DFT results

Q: What does HSE06-D3(BJ)//r2SCAN+rVV10 give for the etch step (*Si)2(*SiH)GeF + HF(g) → (*Si)(*SiH)GeF2 + *SiH (HF breaking the Ge-Si back bond) on Si₀.₅Ge₀.₅(100)-(2×1), with one H on each dimer atom (at a site where one Ge atom starts bonded to F at 1.76, Si at 2.40, Si at 2.41, Si at 2.45 Å, 1.22 nm² cell) (remark: r2SCAN+rVV10 missed its lab check on barriers; one random arrangement of the alloy)?
A: The activation barrier (from the adsorbed state) is 1.98 eV, the transition-state energy (relative to the separated reactants) is 1.49 eV and the reverse barrier is 1.41 eV.

Task: estimate the r2SCAN+rVV10 result for the reaction Hf(NMe2)4 → Hf(NMe2)3* + NMe2* (with further changes of bonds; Hf(NMe2)4 = tetrakis(dimethylamido)hafnium) on hydroxylated (0001) face of hexagonal wurtzite ZnO with OH in bridging positions at 5.6 groups per nm² (1.08 nm² cell) (remark: this method missed its lab check on barriers; crowded by its periodic images; includes a rearrangement of the surface; the polar slab has an unscreened field; the saddle may be that of another motion).
Answer: activation barrier (from the adsorbed state) 0.52 eV

Task: estimate the HSE06-D3(BJ)//r2SCAN+rVV10 result for the reaction BCl3(g) + H* → BCl2* + HCl(g) (exchange with a surface group; the two bonds swap partners) at a surface Si atom at a step's edge on H-covered Si(001)-2×1 with unrebonded SB steps (4.73 nm² cell) (remark: not checked against measurements).
Answer: activation barrier (from the adsorbed state) 1.95 eV, transition-state energy (relative to the separated reactants) 1.56 eV, reverse barrier (from the adsorbed products) 1.32 eV and overall barrier (largest rise from any state to a later one, desorption included) 1.95 eV

Task: estimate the rev-vdW-DF2//r2SCAN+rVV10 result for the reaction S-H* + HfCl4 → S-HfCl3* + HCl (first ligand exchange) on zinc-blende ZnS(110), with one H2S for each top Zn, a third of them split into SH and H (1.22 nm² cell) (remark: r2SCAN+rVV10 missed its lab check on barriers).
Answer: activation barrier (from the adsorbed state) 0.71 eV, transition-state energy (relative to the separated reactants) -0.18 eV, reverse barrier (from the adsorbed products) 0.01 eV and overall barrier (largest rise from any state to a later one, desorption included) 0.88 eV